First-principles data

At the SevenNet-l3i5 (machine-learned potential) level, Pt<sub>2</sub>HfGe<sub>2</sub> in I4/mmm, No. 139 (remark: doubtful: it relaxed to a cell whose proportions differ from the given one's by over 8%) shows a volume of 17.6 Å³/atom.
At the MACE-MPA-0 (machine-learned potential) level, HfScRu in Pmmm, No. 47 shows a volume of 18.8 Å³/atom.
At the EAM (force field) level, Ti3Mo5 in Imm2 shows a volume of 16.2 Å³/atom.
According to PET-OMat-S (machine-learned potential), La<sub>6</sub>CoSn<sub>2</sub> in P-62m, No. 189 (+0.75% (0001) biaxial strain) has a volume of 30.9 Å³/atom.